compound  space group  system  functional  remark  result
abstraction SiF4(g) + GeH3(g) → SiF3(g) + GeH3F(g)  -  -  PBE0-D3(BJ)//ωB97X-D3(BJ)  -  heat of reaction ΔH at 298 K 143.0 kJ mol⁻¹
alpha-quartz GeO2  -  platinum substitutional on germanium  DD-RSH-CAM  -  dNN(Pt–O) at q = +4 1.91 Å; displacement of Pt from the lattice site in charge state +4 2.02 Å; dNN(Pt–O) at q = +2 1.87 Å; displacement of Pt from the lattice site in charge state +2 1.19 Å; dNN(Pt–O) at q = 0 1.90 Å; displacement of Pt from the lattice site in charge state 0 0.12 Å
amorphous In-Ga-Zn oxide (In:Ga:Zn = 3:1:1)  -  O atom (bonded to 4 In; 3.37 Å from the defect) at interstitial H (charge -1; as a hydroxyl; nearest metals In at 2.7 Å, In at 2.7 Å, In at 2.7 Å, In at 2.8 Å and Ga at 3.1 Å)  DFT-r2SCAN  not checked against measurements; a learned potential made the glass; metals trap two of the electrons, and in HSE06 such forms are almost never as stable as charge +1; includes a lasting rearrangement of the glass; without the cell's charged background, about 0.2 eV higher per unit of positive charge; with the core hole its sign may differ  ΔEB(O 1s, initial state) with respect to the pristine-film O average -0.47 eV; O 1s binding energy shift without final-state effects, relative to the same atom in the absence of the defect -0.68 eV
interstitial O near the a-Hf0.5Zr0.5O2/a-SiO2 interface  -  4.0 Å into the amorphous Hf0.5Zr0.5O2 from interface 1, bonded to 3 Hf + 1 O at charge +2, bonded to 1 Hf + 1 Si at charge -2  DFT-HSE06  one site in one model; a metastable level; the glass itself may hold the carrier; includes a wider rearrangement of the stack; the defect moves or rebonds away from this site; not converged with the cell's size; this method missed its lab check  trap energy ET − EV for the +2/+1 transition, with respect to the a-Hf0.5Zr0.5O2 valence band 0.76 eV; Ec − E(+2/+1), amorphous Hf0.5Zr0.5O2 4.55 eV; trap energy ET − EV for the +2/+1 transition, with respect to the a-SiO2 valence band 1.52 eV; Ec − E(+2/+1), amorphous SiO2 5.96 eV; trap energy ET − EV for the +1/0 transition, with respect to the a-Hf0.5Zr0.5O2 valence band 0.04 eV; Ec − E(+1/0), amorphous Hf0.5Zr0.5O2 5.27 eV
system of one Br atom and an unsupported graphene layer with one vacant C site  -  -  rev-vdW-DF2 on r2SCAN+rVV10 geometries  r2SCAN+rVV10 missed the one such barrier measured; partly strain, at r2SCAN+rVV10's lattice constant  penetration TS energy referenced to an adatom on the defect-free sheet 3.71 eV
AlHI(ads) → AlI(ads) + H(ads) on Al-terminated NiAl(100)  -  -  RPBE//rev-vdW-DF2  this method puts whole depositions too far uphill  ΔE of reaction with adsorbates at infinite separation -0.38 eV
hydroxylated monoclinic ZrO2(-111) surface (4.5 bridging OH/nm²)  -  surface Zr atom (bonded to 6 O, and to N of the adsorbate; 1.5 Å below the adsorbate-free surface's top heavy atom) beside the adsorbed product of the step O-Zr(C5H5)(NMe2)2* → O-ZrH(C5H5)(NMe2)* + MeN=CH2 (earlier: ZrCp(NMe2)3 binds at O-H and loses NMe2 as HNMe2), coverage 0.75 per nm²  PBEsol ΔSCF on r2SCAN+rVV10 geometries  its lab check passed, but had no case like this; the product may have lower forms; less sure for a transition metal in a compound  Zr 3d5/2 binding energy shift relative to the substrate peak -0.07 eV
CdI2-type HfS2  -  bismuth substitutional on hafnium  DFT-HSE06  may be too shallow; a less sure level; this method missed its lab check on levels  FWHM at 300 K of the luminescence from electron capture by a centre of charge 0 0.31 eV
hexagonal La2O3(0001) with 0.8 HBr nm⁻² adsorbed on the initially clean surface  -  1.20 nm² cell  rev-vdW-DF2//r2SCAN+rVV10  -  change in vacuum level on surface modification, aligned to the potential in the slab interior 0.40 eV
bare Pd(111) surface  -  ordered monolayer of the carboxylic acid C7H6O2 (R-COOH → RCOO* + ½ H2, R = phenyl), 4.36 molecules per nm², 2 per cell  optB88-vdW on rev-vdW-DF2 geometries  not checked against measurements; r2SCAN+rVV10's magnetism here may be an artefact  reaction energy per molecule relative to the uncoated surface and gas-phase molecules (negative = favorable) -0.82 eV
regular As-As bond with an added H atom near the Al2O3/As-terminated In0.5Ga0.5As(001) interface  -  1.2 Å into the In0.5Ga0.5As from interface 2, the lower As-terminated (001) face of In0.5Ga0.5As against Al2O3  TASK  one site in one model; a metastable level in HSE06; includes a wider rearrangement of the stack; the same calculation in HSE06 missed its lab check  thermodynamic charge transition level ε(0/-1) referenced to the In0.5Ga0.5As valence band maximum 0.16 eV
cubic BAs  F-43m  Sb migration by the interstitial mechanism, path: the lowest for long-range travel, charge +1  DFT-r2SCAN  it may have changed its form; not checked against measurements  lowest migration barrier over all orientations under +2% biaxial strain in the (001) plane 3.268 eV
Cl on O's site in amorphous In-Zn oxide (In:Zn = 1:2)  -  -  DFT-HSE06  a learned potential made the glass; not checked against measurements; the sites that gave a value needn't be typical  site-to-site standard deviation of the oxygen vacancy filling energy (from ½Cl2, charge +2 → +1, EF at the conduction band minimum) 0.97 eV
Ti-N bond cleavage of TiF3-NHTi(OH)3 by aqueous HO2⁻ with retention of its O-O bond, as a cluster model of the oxidised surface of a nitride of Ti  -  3 further explicit waters, etchant at 1 mol/L, a path on which the metal first binds the new group  ωB97M-V/C-PCM//B3LYP-D4  this method missed its lab check; includes the metal's uptake of water; the metal may hold too few waters; forms with a further bridge, which can be much lower, were left out  G(INT3) − G(separated reactants) at 25 °C with the bond intact and a new non-water group bound to the metal -178.4 kJ mol⁻¹; fourth transition-state free energy with respect to infinitely separated reactants (titanium–nitrogen bond cleavage, 25 °C) -160.8 kJ mol⁻¹; relative free energy of the product complex (PC) at 25 °C, with the sum of the isolated reactants set to zero -237.7 kJ mol⁻¹
3-atom Nb cluster on α-cristobalite SiO2(101) at 4.9 F nm⁻²  -  lowest form found, unreacted with the surface  rev-vdW-DF2  the same calculation in r2SCAN+rVV10 missed its lab check; a much lower form may have been missed; rests on an intact structure that is metastable against reacting with the surface; the flat form isn't level  average adatom–adatom binding energy per atom of the cluster, isolated-adatom reference (positive = attractive) 3.37 eV; energy to remove one atom from the cluster as an isolated adatom 4.97 eV; formation energy per atom relative to the bulk metal 3.52 eV
pre-reaction complex of the gas-phase ligand exchange IrCl3 + AlH(CH3)2 → IrHCl2 + Al(CH3)2Cl  -  triplet  ωB97X-D3(BJ)  -  net spin population on the first reactant fragment 1.91
3C-SiC  F-43m  tin substitutional on carbon, charge +3, 3 unpaired electrons, no free-carrier scattering, 1e20 defects/cm³  HSE06 (partly with r2SCAN force constants) + T-matrix and Boltzmann transport  the same calculation in r2SCAN missed its lab check on dopants that give free carriers; the defect's scattering is probably a little low; leaves out scattering by the defect's spin or reorientation; may not be converged in the phonon mesh; from a small supercell, whose images affect the defect strongly  200 K lattice thermal conductivity 216 W/m-K; 400 K lattice thermal conductivity 150 W/m-K; 600 K lattice thermal conductivity 115 W/m-K
BN  F-43m  defect pair of the nitrogen vacancy and a carbon substitutional on boron, charge +1, spin 1/2, about C3v symmetry, nucleus: N with 1 C at 1.47 Å and 3 B at 1.58 to 1.59 Å, 1.47 Å from the atom with the most spin, mean of 3 alike  DFT-HSE06  -  ¹⁴N A-tensor eigenvalue of smallest magnitude -0.51 MHz; principal component of A(¹⁴N) with the second-largest magnitude -0.82 MHz; A(¹⁴N) principal value (largest in magnitude) 5.17 MHz; core-polarization correction to the ¹⁴N Fermi-contact hyperfine coupling -0.86 MHz
Ge(100)-(2×1) with two H atoms per dimer, one at each end  -  adsorbed product of the step Ge-H* + SiCl4 → Ge-SiCl3* + HCl, coverage 0.78 per nm²  r2SCAN on r2SCAN+rVV10 geometries  the product may have lower forms  change in the vacuum energy level from the adsorbate-free to the adsorbate-covered surface 0.28 eV
Ga2O3 in the amorphous state  -  O atom (neighbours Ga at 1.79 Å (which has 4 O), Ga at 1.82 Å (5 O)), defect-free, quenched sample 6, 1 eV broadening, energy scale calibrated to ZnO's measured peak  LAK with a full core hole on r2SCAN geometries  not checked against measurements; a learned potential made the glass  σ_peak of the O K-edge absorption (single peak) 1.02 Mb
GaAs  -  defect pair of a carbon substitutional on arsenic and an arsenic-on-gallium antisite defect, charge 0, C3v symmetry, local vibrational mode: the highest of 2, 2-fold degenerate  DFT-r2SCAN  -  kinetic energy distribution (KED) fraction for the C atom in the defect 0.93
AlN  -  defect pair of hydrogen at an interstitial site and a calcium substitutional on aluminum, net spin 1 μB at charge -1 and 0 μB at charge -2  DFT-r2SCAN  one charge is never the lowest (negative U); the pair isn't bound at some charges; this method missed its lab check  transition level ε(1-/2-) measured from the VBM 2.32 eV; transition level ε(1-/2-) measured down from the CBM 2.58 eV
H-saturated Si(100)-2×1 (two H per dimer, one on each Si)  -  band of the C-C stretch of CH3 bonded to C (mixed with the N-C stretch of CH3 bonded to N; N-C stretch of CH2 bonded to C and N; the 2nd highest in wavenumber of 3 such; one mode per cell) at the reacting site after the step Si-H* + Hf(NEtMe)4 → Si-Hf(NEtMe)3* + HNEtMe, 1.2 nm² cell  rev-vdW-DF2  not checked against measurements; the product may have lower forms  per-cell infrared absorption intensity for light polarized normal to the surface 0.4 km/mol
rhombohedral LaAlO3  R-3c  vacancy of O, net spin 0 μB at charge +2 and 1 μB at charge +1  DFT-r2SCAN  such barriers missed their lab check, and real ones can be far lower  electron capture barrier from Marcus theory (initial charge state +2) 0.05 eV; classical hole trapping barrier from configuration-coordinate potential energy curves, defect charge +1 before capture 0.64 eV; nonradiative hole capture barrier in the Marcus approximation, charge state +1 before capture 0.55 eV
parallel bilayer of Bi2SeTe2 in AbCaB AbCaB stacking  -  sites lettered from the bottom, anions in capitals  DFT (LDA)  not checked against measurements  calculated band gap 0.52 eV
isolated W adatom at the B-type step (triangular microfacet) on Ag(111)  -  -  r2SCAN+rVV10  this method missed its lab check on barriers; the adatom is metastable, as it's lower once it enters or rearranges the surface; it may sink or react before it hops  upper-terrace diffusion barrier (hopping) 0.019 eV; activation energy for hopping down over the step edge, starting at the upper edge 0.495 eV; Ehrlich–Schwoebel barrier for hopping (step-descent saddle energy minus terrace saddle energy) 0.492 eV; exchange barrier for interlayer transport down the step, measured from the upper-edge site 0.011 eV; Schwoebel barrier for exchange at the step edge (descent saddle less terrace saddle) 0.008 eV
polar orthorhombic Hf0.25Zr0.75O2 with Ti substituting for 6.25% of the cations  -  stress-free, one quasi-random Zr23Hf7Ti2O64 cell, lowest unconstrained path found for polarization reversal in 32 formula units  HSE06 on r2SCAN+rVV10 geometries  not checked against measurements; may be too low; the saddle is unconfirmed  ferroelectric switching barrier 31.3 meV per formula unit
SiH3SiH2SiH2 adsorbed on Si-terminated tetragonal MoSi2(112) precovered with 4.0 PF3 per nm²  -  1.24 nm² cell  rev-vdW-DF2  the surface itself rearranges; the layer rearranges into a lower form than its reference; an adsorbed state may be short-lived; the layer has a lower arrangement that the search missed; the search may have missed a lower arrangement of the layer  q_Bader(ads) 0.14 e; ΔWF on adsorption -0.12 eV; highest harmonic vibrational frequency of the adsorbate 2190 cm-1
hydroxylated monoclinic HfO2(001) surface (7.6 bridging OH/nm²)  -  C atom (in C8H24N4Ta; bonded to 3 H and N; one of 8 alike) of the adsorbed product of the step O-H* + Ta(NMe2)5 → O-Ta(NMe2)4* + HNMe2, coverage 0.95 per nm²  r2SCAN+rVV10  the product may have lower forms  shortest C–H bond length 1.09 Å; max. C-H bond distance 1.10 Å; bond distance R(C–N) 1.45 Å; Δz above the uppermost heavy atom of the adsorbate-free surface 4.4 Å
amorphous gallium-zinc oxide (1:2 Ga:Zn)  -  O atom (bonded to 1 Ga and 3 Zn; 3.09 Å from the defect) at interstitial H (charge -1; as H on metal; nearest metals Zn at 1.6 Å, Zn at 1.6 Å, Ga at 3.0 Å, Zn at 3.5 Å and Zn at 3.6 Å)  HSE06 on r2SCAN geometries  such values missed their lab check; a learned potential made the glass; usually not the lowest form at this charge; includes a lasting rearrangement of the glass  C_Q(¹⁷O) -2.72 MHz
gaseous Fe(OH)(Me-amd)  -  name: (N,N'-dimethylacetamidinato)(hydroxo)iron  binary-encounter-Bethe (BEB) theory on G0W0 levels//ωB97X-D3(BJ)  not checked against measurements  electron collisional ionisation rate coefficient in a Maxwellian plasma with kT_e = 2 eV 7.3e-16 m³/s; electron collisional ionisation rate coefficient in a Maxwellian plasma with kT_e = 3 eV 4.9e-15 m³/s; electron collisional ionisation rate coefficient in a Maxwellian plasma with kT_e = 5 eV 2.9e-14 m³/s; electron collisional ionisation rate coefficient in a Maxwellian plasma with kT_e = 10 eV 1.4e-13 m³/s
Ruddlesden-Popper Sr4Ti3O10 with 4 Ba for Sr in 2 formula units  -  lowest arrangement found, stress-free, space group Fmm2  DD-PBE0 on r2SCAN+rVV10 geometries  not checked against measurements  calculated band gap 3.45 eV